| Formula | Symmetry | Case | Functional | Remark | Principal ²⁷Al hyperfine value (smallest in size) [MHz] | Principal ²⁷Al hyperfine value (middle in size) [MHz] | Principal ²⁷Al hyperfine value (largest in size) [MHz] |
|---|---|---|---|---|---|---|---|
| alpha-Al2O3 | R-3c | Rh on Al's site, charge +1, spin 1/2, about C1 symmetry, nucleus: Al with 6 O at 1.82 to 2.05 Å, 2.7 Å from the atom with the most spin | HSE | the isotropic part lacks core polarization | 5.16 | 5.18 | 9.15 |
| wurtzite aluminum nitride | P6_3mc | calcium-titanium pair (Ca(Al)–Ti(Al)), charge -1, spin 1/2, about Cs symmetry, nucleus: Al with 4 N at 1.83 to 1.90 Å, 3.1 Å from the atom with the most spin, mean of 2 alike | HSE | the isotropic part lacks core polarization | 14.3 | 14.9 | 17.2 |